Task: estimate the rev-vdW-DF2 result for an ordered monolayer of the silanetriol C7H10O3Si (O-H* + R-Si(OH)3 → O-Si(OH)2R* + H2O, R = benzyl) on 4H-SiC(0001) with one OH on every top-layer Si atom (4.88 molecules per nm², 2 per cell) (remark: this kind of calculation missed its lab check; on the hexagonally stacked one of this polytype's two terraces; the silanes aren't cross-linked).
Answer: molecular layer thickness, taken as the vertical distance from the uncoated surface's top atom to the layer's top atom, H not counted 7.1 Å

Q: What does rev-vdW-DF2 give for an ordered monolayer of the phosphonic acid C12H11O3P (R-PO(OH)2 → RPO3H* + H*, R = biphenyl-4-yl, H* on a surface anion) on bare rutile TiO2(110) (3.49 molecules per nm², 2 per cell) (remark: this kind of calculation missed its lab check; sensitive to the slab's thickness; protons moved, so the layer isn't quite the equation's product)?
A: The molecular layer thickness, taken as the vertical distance from the uncoated surface's top atom to the layer's top atom, H not counted is 8.8 Å.

Q: What does rev-vdW-DF2 give for an ordered monolayer of the phosphonic acid C12H24F3O3P (R-PO(OH)2 → RPO3H* + H*, R = 12,12,12-trifluorododecyl, H* on a surface anion) on bare (10-10) surface of GaN (2.43 molecules per nm², 2 per cell) (remark: this kind of calculation missed its lab check; protons moved, so the layer isn't quite the equation's product)?
A: The molecular layer thickness, taken as the vertical distance from the uncoated surface's top atom to the layer's top atom, H not counted is 10.8 Å.

Task: estimate the rev-vdW-DF2 result for an ordered monolayer of the phosphonic acid C11H25O4P (R-PO(OH)2 → RPO3H* + ½ H2, R = 11-hydroxyundecyl) on bare (111)-oriented platinum surface (5 molecules per nm², 1 per cell) (remark: this kind of calculation missed its lab check; includes a rearrangement of the surface).
Answer: molecular layer thickness, taken as the vertical distance from the uncoated surface's top atom to the layer's top atom, H not counted 15.8 Å

Q: What does rev-vdW-DF2 give for an ordered monolayer of the amine C4H11N (R-NH2 → RNH2*, R = butyl) on bare SnO₂(110) in the rutile structure (2.33 molecules per nm², 1 per cell) (remark: this kind of calculation missed its lab check; sensitive to the slab's thickness)?
A: The molecular layer thickness, taken as the vertical distance from the uncoated surface's top atom to the layer's top atom, H not counted is 3.4 Å.

Task: estimate the rev-vdW-DF2 result for an ordered monolayer of the phosphonic acid C12H24F3O3P (R-PO(OH)2 → RPO3H* + H*, R = 12,12,12-trifluorododecyl, H* on a surface anion) on bare (10-10) surface of AlN (2.59 molecules per nm², 2 per cell) (remark: this kind of calculation missed its lab check; protons moved, so the layer isn't quite the equation's product).
Answer: molecular layer thickness, taken as the vertical distance from the uncoated surface's top atom to the layer's top atom, H not counted 11.3 Å

Task: estimate the rev-vdW-DF2 result for an ordered monolayer of the thiol C6H5F9S (R-SH → RS* + ½ H2, R = 1H,1H,2H,2H-perfluorohexyl) on bare (100)-oriented copper surface (3.16 molecules per nm², 1 per cell) (remark: this kind of calculation missed its lab check; without the metal adatoms that real thiolates bind).
Answer: molecular layer thickness, taken as the vertical distance from the uncoated surface's top atom to the layer's top atom, H not counted 8.3 Å